DFT results

| Compound | Symmetry | Case | Functional | N(E) within ~0.4 eV of E<sub>F</sub> [states/eV per atom] |
|---|---|---|---|---|
| A15 Ti<sub>3</sub>Au | - | - | optB88-vdW | 1.115 |
| trigonal TaWGe | #157 | Mo substitutional on Ta (Mo<sub>Ta</sub>), 1 out of 9 | LDA | 0.404 |
| trigonal CrMoCN | #164 | - | AM05 | 0.406 |
| rhombohedral Pd<sub>3</sub>AuP<sub>8</sub> | #148 | S substitutional on P (S<sub>P</sub>) (next to 1 P and 3 Pd), x_S = 12.5% | TASK | 0.376 |